First-principles data

We ran DFT (r2SCAN) on a random alloy of Sr1.8Ca0.2CuO3 [Immm] and found that its formation energy per atom is -2.32 eV atom⁻¹.
We ran r2SCAN+rVV10 on the O_S–S_O double antisite in orthorhombic Te₂SO₇ [Pmn2₁, #31] (charge: 0) (remark: ends as another defect, in which an exchanged atom lies far from the site that it was given) and found that its site-exchange energy for two neighboring atoms is 9.87 eV.
We ran DFT (r2SCAN) on the (001) surface of umangite (Cu₃Se₂) (terminated by Se over Cu) and found that its work function is 5.16 eV.
We ran DFT (r2SCAN) on the (110) surface of rock-salt NbC [Fm-3m] (ending in NbC over NbC) and found that its perpendicular relaxation of the outermost niobium atoms away from the slab's central plane is -0.19 angstrom and its perpendicular relaxation of the outermost carbon atoms away from the slab's central plane is -0.01 angstrom.
We ran DD-RSH-CAM on Be on B's site in Ra2B5O9I [Pnn2] (site 4c at 0.18 0.3 0.5) (remark: further charges may be stable) and found that its (0/-) defect level above the top of the valence band is 1.89 eV and its (0/-) defect level below the bottom of the conduction band is 4.95 eV.
When Li_Hg in tetragonal ZnHgSe₂ [I4̄2d, #122] (in the growth that favours it most) is calculated with r2SCAN+rVV10 with HSE06 band edges, the formation energy at the VBM for charge state +1 is 1.08 eV, the formation energy at the VBM for charge state 0 is 0.67 eV and the formation energy at the VBM for charge state -1 is 0.69 eV.
We ran DFT (r2SCAN) on Va_Ga-mediated Ge_Ga diffusion in Ga₂O₃ (β-phase, -2 charge state) (remark: this method missed its lab check) and found that its migration energy along the [0 1 0] direction is 2.86 eV.
When Al on C's site next to Sn on C's site in C [Fd-3m] is calculated with DFT (r2SCAN), the complex binding energy (energy released on pairing) for (Al_C-Sn_C)• from Al_C• + Sn_C× is 3.64 eV, the complex binding energy (energy released on pairing) for (Al_C-Sn_C)× from Al_C× + Sn_C× is 0.84 eV and the complex binding energy (energy released on pairing) for (Al_C-Sn_C)′ from Al_C′ + Sn_C× is -1.70 eV.